First-principles data

tetragonal Rh₃CoGa₄ intermetallic [P4/mmm] / PBEsol / density of states within about 0.4 eV of the Fermi level: 0.408 states/eV per atom / spin polarisation near the Fermi level: 4.08 % / largest spin moment on one atom: 0.434 μB
Au5Al [P-62m] / HSE06 / density of states within about 0.4 eV of the Fermi level: 0.249 states/eV per atom
V11Ir [C2/m], neutral V vacancy (site 1 of 5), 24-atom cell / PBEsol (remark: doubtful: it relaxed to a cell whose proportions differ from the given one's by over 8%) / density of states within about 0.4 eV of the Fermi level: 1.275 states/eV per atom
tetragonal VPd₁₂Ag₃ intermetallic [P4/mmm], neutral vacant Ag site (site 2 of 2), 32-atom cell / MS-PBEl / density of states within about 0.4 eV of the Fermi level: 0.977 states/eV per atom
tetragonal V₄Rh₄Co intermetallic [I4/mmm], Au-for-Rh substitution, 1 in 12 / r2SCAN+SOC / density of states within about 0.4 eV of the Fermi level: 1.035 states/eV per atom
PdAuIn4 [P4/mmm] / PBEsol / density of states within about 0.4 eV of the Fermi level: 0.368 states/eV per atom
trigonal Sn₄PtSe₁₀ (tin platinum selenide) [P-3m1], neutral vacant Sn site (site 2 of 2), 45-atom cell / rVV10 / density of states within about 0.4 eV of the Fermi level: 0.305 states/eV per atom
SnAsTe3 [P-1], Bi substituting for Te (4-fold site), 1 in 18 / r2SCAN (remark: doubtful: the cells may differ in a second way, such as a distortion that only some of them made, so their differences needn't come from the stated change) / density of states within about 0.4 eV of the Fermi level: 0.280 states/eV per atom